Simulation summary

| Compound | Space group | System | Theory | Result |
|---|---|---|---|---|
| triclinic Rb₃GePSe₇ | P1̄, #2 | Sb-for-Se substitution (Sb_Se), site 2i at 0.04 0.93 0.69, in the growth that favours it most | r2SCAN+rVV10 with HSE06 band edges | charge-state +3 formation energy (EF at the VB maximum) 0.93 eV; charge-state +2 formation energy (EF at the VB maximum) 1.01 eV; charge-state +1 formation energy (EF at the VB maximum) 0.89 eV; charge-state 0 formation energy (EF at the VB maximum) 1.65 eV; charge-state -1 formation energy (EF at the VB maximum) 3.10 eV |
| rhombohedral SrCu₄As₂ | R3̄m, #166 | (0001)-oriented surface, terminated by half a layer of Sr, with As beneath | r2SCAN | vacuum work function 2.4 eV |